compound & space group & theory & remark & top zone-centre optical mode [cm-1] \\
\hline
α′-Ag3In & Pm-3m & SevenNet-0 (machine-learned potential) & without LO-TO splitting & 128 \\